DFT results

- Zr3S2Se2Te2 (P3m1), with the lattice vectors of Mo3S2Se2Te2: TASK theoretical band-gap energy 0.00 eV